DFT results

Zn4SeS3 (P-43m), Ge on Se's site, an ordered alloy, with the pure elements as reservoirs by r2SCAN with HSE06 band edges (remark: not checked against measurements) -> defect formation energy with EF halfway between the VBM and CBM 4.20 eV, lowest-formation-energy charge state at midgap 0.00 e
YAG (YAG) (Ia-3d, cubic), Ar interstitial, with the pure elements as reservoirs by r2SCAN with HSE06 band edges (remark: a lower state may be missing; not checked against measurements) -> defect formation energy with EF halfway between the VBM and CBM 8.48 eV, lowest-formation-energy charge state at midgap 0.00 e
luzonite-type Ga0.75Al0.25As, Fe-for-Al substitution, an ordered alloy, with the pure elements as reservoirs by r2SCAN with HSE06 band edges (remark: not checked against measurements) -> defect formation energy with EF halfway between the VBM and CBM 1.92 eV, lowest-formation-energy charge state at midgap -1 e
ordered In0.125Al0.875N (Cm, monoclinic), Ce-for-Al substitution, an ordered alloy, on the 2a site with 4 N neighbours at a mean 1.91 Å, with the pure elements as reservoirs by r2SCAN with HSE06 band edges (remark: not converged with the cell's size; not checked against measurements) -> defect formation energy with EF halfway between the VBM and CBM 1.88 eV, lowest-formation-energy charge state at midgap 1 e
Aurivillius-phase strontium bismuth tantalate (Cmc2_1, orthorhombic), Sn-for-Ta substitution, with the pure elements as reservoirs by rev-vdW-DF2 with HSE06 band edges (remark: not checked against measurements) -> defect formation energy with EF halfway between the VBM and CBM 5.52 eV, lowest-formation-energy charge state at midgap -1 e
1T-hafnium disulfide (P-3m1, trigonal), Ni-for-Hf substitution, with the pure elements as reservoirs by rev-vdW-DF2 with HSE06 band edges (remark: not checked against measurements) -> defect formation energy with EF halfway between the VBM and CBM 5.20 eV, lowest-formation-energy charge state at midgap 0.00 e
CuAu-ordered Ga0.5Al0.5As, Ba-for-Al substitution, an ordered alloy, with the pure elements as reservoirs by HSE06 (remark: not checked against measurements) -> defect formation energy with EF halfway between the VBM and CBM 2.06 eV, lowest-formation-energy charge state at midgap -1 e, ΔEf(q = +1) with the Fermi energy at the VBM 1.96 eV, ΔEf(q = 0) with the Fermi energy at the VBM 2.23 eV, ΔEf(q = -1) with the Fermi energy at the VBM 2.98 eV
ordered Ga0.25Al0.75P (P-43m, cubic), H-for-P substitution, an ordered alloy, with the pure elements as reservoirs by r2SCAN with HSE06 band edges (remark: not checked against measurements) -> defect formation energy with EF halfway between the VBM and CBM 3.75 eV, lowest-formation-energy charge state at midgap 0.00 e
cubic zinc sulfide, Fe interstitial, with the pure elements as reservoirs by rev-vdW-DF2 with HSE06 band edges (remark: a lower state may be missing; not checked against measurements) -> defect formation energy with EF halfway between the VBM and CBM 2.86 eV, lowest-formation-energy charge state at midgap 1 e
zincblende boron phosphide, Ca-for-B substitution, with the pure elements as reservoirs by r2SCAN with HSE06 band edges (remark: not converged with the cell's size; not checked against measurements) -> defect formation energy with EF halfway between the VBM and CBM 5.70 eV, lowest-formation-energy charge state at midgap 0.00 e
Mg3CdTe4 (P-43m), interstitial Cu, an ordered alloy, with the pure elements as reservoirs by HSE06 (remark: a lower state may be missing; not checked against measurements) -> defect formation energy with EF halfway between the VBM and CBM 0.67 eV, lowest-formation-energy charge state at midgap 1 e, ΔEf(q = +1) with the Fermi energy at the VBM -0.70 eV, ΔEf(q = -1) with the Fermi energy at the VBM 4.31 eV
MgZnSe2 (P-4m2), Be on Zn's site, an ordered alloy, with the pure elements as reservoirs by rev-vdW-DF2 with HSE06 band edges (remark: not checked against measurements) -> defect formation energy with EF halfway between the VBM and CBM -0.14 eV, lowest-formation-energy charge state at midgap 0.00 e
ordered In0.75Al0.25As (P-43m, cubic), Ag-for-In substitution, an ordered alloy, with the pure elements as reservoirs by r2SCAN+rVV10 with HSE06 band edges (remark: not checked against measurements) -> defect formation energy with EF halfway between the VBM and CBM 2.32 eV, lowest-formation-energy charge state at midgap -1 e
Al7BN8 (Cm), interstitial Si, an ordered alloy, with the pure elements as reservoirs by rev-vdW-DF2 with HSE06 band edges (remark: a lower state may be missing; not checked against measurements) -> defect formation energy with EF halfway between the VBM and CBM 2.40 eV, lowest-formation-energy charge state at midgap 2 e
galena (lead sulfide), Hf-for-Pb substitution, with the pure elements as reservoirs by HSE06 (remark: a hybrid suits this metal reservoir poorly; not checked against measurements) -> defect formation energy with EF halfway between the VBM and CBM -3.22 eV, lowest-formation-energy charge state at midgap 2 e, ΔEf(q = +2) with the Fermi energy at the VBM -4.02 eV
ordered Sc0.125Al0.875N (Cm, monoclinic), Sr-for-Al substitution, an ordered alloy, on the 2a site with 4 N neighbours at a mean 1.91 Å, with the pure elements as reservoirs by r2SCAN with HSE06 band edges (remark: not converged with the cell's size; not checked against measurements) -> defect formation energy with EF halfway between the VBM and CBM 3.89 eV, lowest-formation-energy charge state at midgap -1 e
Zn2SnO4 (P4122), Pd on Zn's site, on the 4a site with 6 O neighbours at a mean 2.13 Å, with the pure elements as reservoirs by HSE06 (remark: a hybrid suits this metal reservoir poorly; not checked against measurements) -> defect formation energy with EF halfway between the VBM and CBM 2.47 eV, lowest-formation-energy charge state at midgap 2 e, ΔEf(q = +2) with the Fermi energy at the VBM -0.84 eV, ΔEf(q = +1) with the Fermi energy at the VBM 0.83 eV, ΔEf(q = 0) with the Fermi energy at the VBM 3.43 eV
magnesium aluminate spinel, P-for-O substitution, with the pure elements as reservoirs by r2SCAN with HSE06 band edges (remark: not checked against measurements) -> defect formation energy with EF halfway between the VBM and CBM 9.65 eV, lowest-formation-energy charge state at midgap 0.00 e
2H-molybdenum diselenide, Cr interstitial, with the pure elements as reservoirs by r2SCAN+rVV10 with HSE06 band edges (remark: a lower state may be missing; not checked against measurements) -> defect formation energy with EF halfway between the VBM and CBM 1.48 eV, lowest-formation-energy charge state at midgap 1 e
BiSbTe3 (P2/m, monoclinic), Ru-for-Sb substitution, an ordered alloy, with the pure elements as reservoirs by r2SCAN+rVV10 with HSE06 band edges (remark: an unsure finite-size correction; not checked against measurements) -> defect formation energy with EF halfway between the VBM and CBM 0.77 eV, lowest-formation-energy charge state at midgap -1 e
ordered Hf0.5Zr0.5O2 (P2_1, monoclinic), Ce-for-Zr substitution, an ordered alloy, with the pure elements as reservoirs by HSE06 (remark: a hybrid suits this metal reservoir poorly; not checked against measurements) -> defect formation energy with EF halfway between the VBM and CBM 0.22 eV, lowest-formation-energy charge state at midgap 0.00 e, ΔEf(q = 0) with the Fermi energy at the VBM 0.22 eV, ΔEf(q = -1) with the Fermi energy at the VBM 3.69 eV, ΔEf(q = -2) with the Fermi energy at the VBM 9.31 eV
ordered Ga0.75Al0.25P (P-43m, cubic), Ge-for-Ga substitution, an ordered alloy, with the pure elements as reservoirs by r2SCAN with HSE06 band edges (remark: not checked against measurements) -> defect formation energy with EF halfway between the VBM and CBM 1.23 eV, lowest-formation-energy charge state at midgap 1 e
cubic gallium phosphide, Ba-for-Ga substitution, with the pure elements as reservoirs by r2SCAN with HSE06 band edges (remark: not converged with the cell's size; not checked against measurements) -> defect formation energy with EF halfway between the VBM and CBM 2.32 eV, lowest-formation-energy charge state at midgap -1 e
ordered AlSb0.5As0.5 (P-4m2, tetragonal), Se-for-As substitution, an ordered alloy, with the pure elements as reservoirs by HSE06 (remark: not checked against measurements) -> defect formation energy with EF halfway between the VBM and CBM -0.24 eV, lowest-formation-energy charge state at midgap 1 e, ΔEf(q = +1) with the Fermi energy at the VBM -0.92 eV
tetragonal perovskite barium titanate, vanadium-for-Ti substitution, with the pure elements as reservoirs by r2SCAN with HSE06 band edges (remark: the perfect host is probably unstable at 0 K; not checked against measurements) -> defect formation energy with EF halfway between the VBM and CBM 1.55 eV, lowest-formation-energy charge state at midgap 1 e
alpha-germanium selenide (Pnma, orthorhombic), Pb-for-Ge substitution, with the pure elements as reservoirs by rev-vdW-DF2 with HSE06 band edges (remark: not checked against measurements) -> defect formation energy with EF halfway between the VBM and CBM -0.34 eV, lowest-formation-energy charge state at midgap 0.00 e
ordered Ga0.875Al0.125As (F-43m, cubic), Mo-for-Al substitution, an ordered alloy, with the pure elements as reservoirs by r2SCAN with HSE06 band edges (remark: not checked against measurements) -> defect formation energy with EF halfway between the VBM and CBM 2.92 eV, lowest-formation-energy charge state at midgap 1 e
rhombohedral Bi2Te3 (R-3m), interstitial N, with the pure elements as reservoirs by r2SCAN+rVV10 with HSE06 band edges (remark: a lower state may be missing; not checked against measurements) -> defect formation energy with EF halfway between the VBM and CBM 2.54 eV, lowest-formation-energy charge state at midgap -1 e
bixbyite scandium oxide, Ru interstitial, with the pure elements as reservoirs by rev-vdW-DF2 with HSE06 band edges (remark: a lower state may be missing; not checked against measurements) -> defect formation energy with EF halfway between the VBM and CBM 3.70 eV, lowest-formation-energy charge state at midgap 2 e
Bi3SbTe6 (R-3m, rhombohedral), P-for-Te substitution, an ordered alloy, on the 6c site with 3 Bi neighbours at a mean 3.07 Å, with the pure elements as reservoirs by rev-vdW-DF2 with HSE06 band edges (remark: not checked against measurements) -> defect formation energy with EF halfway between the VBM and CBM 0.92 eV, lowest-formation-energy charge state at midgap -1 e
orthorhombic Sb2Se3 (Pnma), interstitial Ag, with the pure elements as reservoirs by r2SCAN+rVV10 with HSE06 band edges (remark: a lower state may be missing; not checked against measurements) -> defect formation energy with EF halfway between the VBM and CBM 0.53 eV, lowest-formation-energy charge state at midgap 1 e
Al4Sb3As (P-43m), H on As's site, an ordered alloy, with the pure elements as reservoirs by HSE06 (remark: not checked against measurements) -> defect formation energy with EF halfway between the VBM and CBM 3.81 eV, lowest-formation-energy charge state at midgap 0.00 e, ΔEf(q = +2) with the Fermi energy at the VBM 2.67 eV, ΔEf(q = 0) with the Fermi energy at the VBM 3.81 eV, ΔEf(q = -2) with the Fermi energy at the VBM 5.99 eV